Simulation summary

formula  space group  system  theory  remark  result
BiSbAs2Cl2  #187  -  PBE+D3(BJ)  -  density 6.505 g/cm³; mean distance to the nearest neighbour 2.957 Å; lattice constant a 3.364 Å; lattice constant c 14.36 Å; mean distance from the Sb site to its 6 nearest neighbours 2.871 Å
MnFeTe2  -  sheet, +2% uniaxial strain in its plane, at right angles to a shortest lattice vector, other dimensions held  SevenNet-0 (machine-learned potential)  -  energy relative to the unstrained cell 1.825 meV/atom; uniaxial stress, positive in tension 0.815 N/m
ordered Cd0.25Zn0.75O  -  2D form  WC  doubtful  ionization potential 5.2 eV
K3Sb2Cl9  #150  -  DFT (PBEsol)  -  volume 32 Å³/atom
Si3As3N  #176  +3% biaxial strain in the (0001) plane  DFT (PBEsol)  -  volume 21 Å³/atom
ordered Sn0.5Ge0.5S0.75Te0.25  -  2D form  rev-vdW-DF2  -  lattice constant a 3.943 Å; lattice constant b 4.697 Å; mean distance to the nearest neighbour 2.563 Å; height between the outermost atoms 8.022 Å
ordered PdGe0.25Si0.75  #6  on the lattice of Ni4GeSi3  DFT (PBEsol)  -  density of states within about 0.2 eV of the Fermi level 0.183 states/eV per atom
lithium manganese dioxide (LiMnO2)  #2  -1.5% biaxial strain in the (001) plane  r2SCAN meta-GGA  -  magnetic moment 0.0 μB/atom